{"compound": "WNbTa2Se8", "space_group": "Pmm2, no. 25", "system": "+1.5% biaxial strain in the (010) plane", "method": "r2SCAN+rVV10", "maximum distance from Ta to its first-shell neighbors [Å]": 2.621, "strain component in the direction normal to (010) [%]": -0.489}